Calculated properties

[DFT-r2SCAN] Nb3PdS6 in R-3, (11-20) surface, 5.8 Å film: average DOS within approximately ±0.2 eV of the Fermi level = 0.358 states/eV per atom
[DFT-PBEsol] hexagonal Mo₂GaB in P6₃/mmc, no. 194, (112̄0) face, thickness t = 6.2 Å: average DOS within approximately ±0.2 eV of the Fermi level = 0.833 states/eV per atom